Within r2SCAN, Zr2Ir2In [P4/mbm] is found to have a magnetic moment of 0.00 μB/atom. Within r2SCAN+rVV10, As₃Nd₄Te [Cmmm, #65] (remark: 4f moments left out) is found to have a magnetic moment of 0.00 μB/atom. As₆O₂₄SrZr₄ [R3̄, #148] was studied in r2SCAN, where its magnetic moment equals 0.00 μB/atom. PdPt₂Sr₂ [Immm, #71] was studied in r2SCAN, where its magnetic moment equals 0.00 μB/atom. Within r2SCAN, AcAlPt [P2₁3, #198] is found to have a magnetic moment of 0.00 μB/atom. Within r2SCAN, SSr [Pm3̄m, #221] is found to have a magnetic moment of 0.00 μB/atom. LaSn2 [Cmmm] was studied in r2SCAN, where its magnetic moment equals 0.00 μB/atom. Within r2SCAN+rVV10, erniggliite (As₂S₆SnTl₂) is found to have a magnetic moment of 0.00 μB/atom.